Task: estimate the DFT (r2SCAN) result for the (101) surface plane of lanthanum tantalate (space group I4_1/a, no. 88) (9.7 Å thin film).
Answer: E_vac − E_CBM 0.79 eV

Q: What does DFT (PBEsol) give for a neutral Sb vacancy (site 1 of 2) in GaAlSb2 (space group C222) (24-atom cell) (remark: doubtful: the moment doesn't fit the electron count, so bands are partly filled on this k-mesh)?
A: The net spin magnetisation per cell is 0.770 μB and the maximum atom-resolved spin moment is 0.077 μB.

Q: What does DFT (PBEsol) give for neutral interstitial silver (Ag_i) in Ag3TaSSe3 (space group R3m, no. 160) (supercell size: 32 atoms, reference: pure elements)?
A: The defect formation energy is 1.52 eV.

Q: What does DFT (r2SCAN) give for a (110)-cut slab of iron monosilicide (slab thickness of about 14 Å)?
A: The electron work function is 4.97 eV.

Task: estimate the SCAN+rVV10 result for a sheet of ZrSn2S2Se4 (remark: doubtful).
Answer: ionization potential (IP) 6.37 eV

Task: estimate the hybrid DFT (HSE06) result for the (10-10) surface plane of Ta5Mo (space group P-3m1, no. 164) (4.0 Å thin film) (remark: doubtful: it includes the strain energy of another functional's geometry).
Answer: E_surf 3.05 J/m2

Q: What does HSEsol give for Hf2Zr3Rh3 (space group Immm, no. 71)?
A: The computed Eg is 0.00 eV.

Q: What does MS1 give for a neutral Cs vacancy in Cs2TcCl4I2 (space group I4/mmm) (36-atom cell)?
A: The N(E) within ~0.4 eV of EF is 0.893 states/eV per atom.

Task: estimate the DFT (PBEsol) result for the (11-20) surface plane of PdPtGe (space group P3m1, no. 156) (4.1 Å thin film).
Answer: E_surf 1.49 J/m2

Q: What does r²SCAN+rVV10 give for RhNi3Se8 (space group P-3m1)?
A: The N(E) within ~0.4 eV of EF is 0.361 states/eV per atom.

Task: estimate the r²SCAN+D3(BJ) result for arsenic telluride (space group C2/m, no. 12).
Answer: Voigt–Reuss–Hill shear modulus 23.41 GPa, isotropic Young's modulus in the Voigt–Reuss–Hill (VRH) scheme 57.33 GPa and VRH Poisson's ratio 0.225

Task: estimate the r²SCAN+rVV10+SOC result for Zr2TiS3Se3 (space group Cm, no. 8) (remark: doubtful).
Answer: electron band mass 0.66 m₀